Within r2SCAN and r2SCAN+rVV10, tetragonal Hg₂GeSe₄ [I4̄, no. 82] is found to have an ordinary refractive index of 3.106 and a refractive index for polarisation parallel to the c-axis of 2.993.
hexagonal Ce₃MgAlS₇ [P6₃, no. 173] (T = 300 K) was studied in r²SCAN, where its cubic-to-harmonic force ratio in percent at classical thermal displacements equals 18, its percentage contribution of four-phonon processes to the scattering of heat-carrying phonons equals 4 and its percentage of κ_lat carried by phonon coherences equals 13.
Within r2SCAN+rVV10, gamma-GaSe [R3m] is found to have a vib. free energy (50 K) of 30 meV per atom, a vib. free energy (100 K) of 25 meV per atom, a vib. free energy (200 K) of 5 meV per atom, a vib. free energy (298 K) of -26 meV per atom, a vib. free energy (600 K) of -165 meV per atom and a vib. free energy (1000 K) of -409 meV per atom.
Within HSE06 with spin–orbit coupling, valence-band holes in rhombohedral HgGa₄P₄Se [R3m, no. 160] is found to have a maximum PF/τ at 300 K with a Seebeck coefficient of at least 100 μV/K in magnitude of 2.6 ×10¹⁰ W/(m K² s) and a maximum PF/τ at 600 K with a Seebeck coefficient of at least 100 μV/K in magnitude of 7.2 ×10¹⁰ W/(m K² s).
Within PBEsol with spin–orbit coupling, Y3SiTe2 [Immm] is found to have a phonon cutoff energy of 39 meV.
Within r²SCAN, PrLuO₃ perovskite (remark: 4f levels left out) is found to have a ΔE_hull of 0.0 meV per atom and a density of 8.37 g/cm^3.
Within r²SCAN, LuAlO₃ perovskite (T = 300 K) is found to have a frequency at which the normalised accumulated lattice thermal conductivity for 100 nm crystallites reaches 50% of 87 cm^-1 and a frequency at which the normalised accumulated lattice thermal conductivity for 100 nm crystallites reaches 90% of 396 cm^-1.
Within r²SCAN, orthorhombic Ca₂InGaS₅ [Cmc2₁, no. 36] is found to have a wavenumber of the highest-lying longitudinal polar phonon of 415 cm^-1.
Within r²SCAN, orthorhombic Pd₂Zn [Pnma, no. 62] is found to have a Pd-projected mean phonon frequency of 136 cm^-1 and a Zn-projected mean phonon frequency of 161 cm^-1.
tetragonal Mg₃PN [P4/mbm, no. 127] was studied in r²SCAN, where its high-frequency dielectric constant equals 7.74, its lattice contribution to the static dielectric constant equals 23.7, its n equals 2.78, its linear birefringence equals 0.016, its reflectance in the transparent region below the gap equals 0.222 and its electronic polarizability equals 11.9 Å³ per formula unit.
Within r²SCAN, rhombohedral SrSiF [R3̄m, no. 166] (T = 600 K) is found to have a lattice contribution to the thermal conductivity along a within one grain of size 100 nm of 3.3 W m-1 K-1, a κL ∥ b (within one 100 nm grain) of 3.3 W m-1 K-1 and a lattice thermal conductivity κL of an individual 100 nm crystallite along the c axis of 1.6 W m-1 K-1.
orthorhombic Ba₂InSbTe₅ [Pnma, no. 62] was studied in r2SCAN+rVV10 (remark: without LO-TO splitting), where its highest-frequency Γ mode without LO–TO splitting equals 189 cm^-1.